compound & case & method & remark & passivation reaction energy (negative if exothermic) exchanging atoms with black P and Si (Fermi level at mid-gap of Si) [eV] \\
\hline
Si dangling bond (backed by three O) with P in place of the Si near the interface of SiO2 on Si(001) & in the amorphous SiO$_{2}$, 3.1 Å away from interface 1 & hybrid DFT (HSE06) & one site in one model; not checked against measurements & 0.65 \\